CaPrCrO4 [Cmc2_1, no. 36] was studied in PET-OMat corrected by r2SCAN+U, by classical dynamics (remark: an upper limit), where its log10 O self-diffusivity (or upper limit) in MD simulations with a DFT-corrected force field at T = 1200 K and 2% O-site vacancy concentration equals -7.59 cm²/s and its log₁₀ σ_O (ionic, 1200 K, 2% of O sites vacant, value or upper limit) equals -2.38 log₁₀ of S/cm.